At the r²SCAN level, a Cd atom occupying a Zn lattice site (next to 1 S and 3 Se) in Zn2SSe (P3m1) (1 of 18 replaced) (remark: doubtful) shows a substitution energy of 0.52 eV.
At the DFT-LDA level, the (11-20) surface of Al2GaP2As (P3m1) (5.9 Å film) shows an electron affinity of 5.33 eV.